* SrPb2Bi (P4/mmm), -0.8% biaxial strain in the (110) plane: OFR2 volume 30 Å³/atom
* Sr2Al2O5 (C2/m): r2SCAN volume 13 Å³/atom